DFT results

At the PBEsol level, a film with its surfaces parallel to the (100) planes of Ba₂PdPt (thickness t ≈ 11 Å (ordered-cell indices), Rh substitution at the outermost Pd sites) shows a mean nearest-neighbour distance of 2.810 Å, a thickness d from the bottommost to the topmost atom of 9.358 Å and a nearest-neighbour separation between a substitutional atom and the host film of 2.500 Å.
At the HSE06 level, Al₄Co₃Ni [P4/mmm, #123] shows a density of states within about 0.4 eV of the Fermi energy of 0.216 states/eV per atom, a spin polarization P close to the Fermi level of -6.02 % and a largest atomic spin magnetic moment of 1.135 μB.
According to PBEsol, the neutral Va_Cl defect (8-fold site) in α-Cl₃NY₂ (24-atom supercell) (remark: doubtful) has a theoretical widest band gap in the vicinity of the Fermi level of 2.319 eV.
According to HSE06+D3(BJ), the Br_Se defect (site 7 of 10) in Pt₃Se₁₀SnZr [P3m1, #156] (1 out of 30) has a substitution energy of 0.71 eV.
At the r2SCAN level, Ca2AgBiS4 [P2/m] shows a volume per atom of 22.9 Å^3/atom.
According to HSE06, SrSnO3 [Imma] has a lattice parameter along the a axis of 5.712 Å, a unit-cell parameter b of 8.039 Å and a c lattice constant of 5.748 Å.
At the LDA level, Al₄NP₃ [R3m, #160] shows a theoretical bandgap of 0.34 eV.
According to HSEsol, AlN₂Sc(101) surface [P4/nmm, #129] (slab thickness = 11.5 Å) has an electron affinity χ of 2.51 eV.
At the HSE06 level, the neutral Va_Au defect (site 4 of 7) in Au₁₄CuGe [Amm2, #38] (32-atom supercell, elemental reference states) (remark: doubtful: it includes the strain energy of another functional's geometry) shows a formation energy E_f of 0.40 eV.
According to BEEF-vdW, the Mg_Ag defect (site 2 of 3) in Ag₅Cu₄ [C2/m, #12] (1 out of 20) has a density of states within about 0.4 eV of the Fermi energy of 0.290 states/eV per atom.
According to PBEsol+D3(BJ), Hg₃STe₂ [C2, #5] (remark: doubtful: it includes the strain energy of another functional's geometry) has a heat of formation of -0.02 eV per atom.
At the PET-OMat-S (machine-learned potential) level, a neutral H interstitial in Cr4SbSe8 [R-3m] (26-atom cell, from the pure elements) shows a formation energy E_f of 0.01 eV.